{"compound": "Sr₂PdO₃(001) [Immm] on an InSe(0001) [P6̄m2] substrate", "method": "r2SCAN+rVV10 with HSE06 band edges", "barrier height for holes going from Sr₂PdO₃ to InSe [eV]": 0.49, "barrier height for electrons going from InSe to Sr₂PdO₃ [eV]": 1.42}
{"compound": "Al(111) [Fm3̄m]/Ba₂Bi₂O₅(100) [P2₁/c] junction", "method": "r2SCAN+rVV10", "smallest cross-interface atomic separation [Å]": 1.83, "interfacial dipole [eV]": 0.92}